Computed values

Calculations on O12SnV4 (P-1, no. 2) with a fit to the RPA's screening (on r2SCAN's bands) yield an inverse screening length of 1.35 Å⁻¹.
With a fit to the RPA's screening (on r2SCAN's bands), we obtain for CuGe2N3 (Cmc2_1, no. 36) an inverse screening length of 1.39 Å⁻¹.